Computed values

| Formula | Space group | Theory | Mass density [g cm⁻³] | Formation energy with respect to competing phases [meV/atom] |
|---|---|---|---|---|
| Cu16HgCd7Si8S32 | Cm | hybrid DFT (HSE06) | 4.33 | 0 |